Calculated properties

DFT-LDA predicts that Fe3NiO4 (Pmmm) has a near-Fermi-level density of states (DOS, window half-width ≈ 0.2 eV) of 0.847 states/eV per atom, a spin polarization ratio near the Fermi energy of -60.38 % and a largest on-site spin moment of 3.642 μB.
DFT-LDA predicts that AlB2-type TiB2 (P6/mmm) has a near-Fermi-level density of states (DOS, window half-width ≈ 0.2 eV) of 0.126 states/eV per atom.
GGA-PBEsol predicts that intermetallic PtCu₆ (R3̄m) has a near-Fermi-level density of states (DOS, window half-width ≈ 0.2 eV) of 0.327 states/eV per atom.
RPBE predicts that intermetallic ScIrPd (Imma) has a near-Fermi-level density of states (DOS, window half-width ≈ 0.2 eV) of 0.934 states/eV per atom.
GGA-PBE gives HfMoCSi (R3m) a near-Fermi-level density of states (DOS, window half-width ≈ 0.2 eV) of 0.406 states/eV per atom and a Fermi-surface average of vF of 3.693 10⁵ m/s.
PBE+D3(BJ) gives In₂TeP (Imma) (P = 8 GPa) a near-Fermi-level density of states (DOS, window half-width ≈ 0.2 eV) of 0.183 states/eV per atom.
DFT-LDA gives WRuP₂I₂ (P6̄m2) a near-Fermi-level density of states (DOS, window half-width ≈ 0.2 eV) of 0.796 states/eV per atom.
RPBE gives cubic SrMoO3 (Pm-3m) a near-Fermi-level density of states (DOS, window half-width ≈ 0.2 eV) of 0.379 states/eV per atom.
vdW-DF-cx gives intermetallic Pt₅InPb (P4/mmm) a near-Fermi-level density of states (DOS, window half-width ≈ 0.2 eV) of 0.442 states/eV per atom.
GGA-PBEsol predicts that Cs₂AuTlI₆ (cesium gold thallium iodide) (P4/mmm) (P = 2 GPa) (remark: doubtful) has a near-Fermi-level density of states (DOS, window half-width ≈ 0.2 eV) of 0.214 states/eV per atom.
GGA-PBEsol gives a two-dimensional structure of tungsten diselenide (at the lattice parameters of PtSe₂) (remark: doubtful) a near-Fermi-level density of states (DOS, window half-width ≈ 0.2 eV) of 0.433 states/eV per atom.
GGA-PBEsol predicts that VZrC₂ (vanadium zirconium carbide) (R3̄m) has a near-Fermi-level density of states (DOS, window half-width ≈ 0.2 eV) of 0.454 states/eV per atom and a Fermi-surface average of vF of 3.952 10⁵ m/s.
GGA-PBE predicts that InBAsP (Pmm2) (remark: doubtful) has a near-Fermi-level density of states (DOS, window half-width ≈ 0.2 eV) of 0.081 states/eV per atom.
MS2 predicts that copper iron selenide (P3m1) has a near-Fermi-level density of states (DOS, window half-width ≈ 0.2 eV) of 1.048 states/eV per atom, a Fermi-surface average of vF of 1.877 10⁵ m/s, a spin polarization ratio near the Fermi energy of -44.13 % and a largest on-site spin moment of 3.400 μB.
GGA-PBEsol gives intermetallic WAg (Cmmm) (P = 5 GPa) a near-Fermi-level density of states (DOS, window half-width ≈ 0.2 eV) of 0.631 states/eV per atom and a Fermi-surface average of vF of 5.829 10⁵ m/s.
AM05 predicts that YNi5 (P6/mmm) has a near-Fermi-level density of states (DOS, window half-width ≈ 0.2 eV) of 1.074 states/eV per atom, a spin polarization ratio near the Fermi energy of -19.14 % and a largest on-site spin moment of 0.330 μB.